Crystal  Symmetry  Method  Density [g/cm³]  Energy above competing phases [meV/atom]  Cohesive energy [eV/atom]
Cd4SiTe6  Cc  r2SCAN+rVV10  5.81  9  2.68
CrNb4V2SiO20  P2  r²SCAN  4.02  15  6.20